Formula	Space group	Functional	Result
CsMnCr2O8	P-1	r²SCAN+U	volume per atom 16.5 A^3/atom
Ni$_2$Pt$_2$Zn$_3$	C2/m, No. 12	DFT-r2SCAN	plasma energy 5.07 eV; r.m.s. Fermi speed 4.90 ×10⁵ m/s; figure of merit ρ$_{0λ}$ 10.7 ×10⁻¹⁶ Ω m²; min. plasma freq. 4.65 eV; largest intraband plasma frequency 5.63 eV; ρ × λ (best axis) 9.39 ×10⁻¹⁶ Ω m²